Computed values

HSE12s run on Ba3Zn2Ge4, (110) film, about 8 Å thick (on the ordered crystal's own axes), with Cd for the outermost Zn finished: work function = 2.93 eV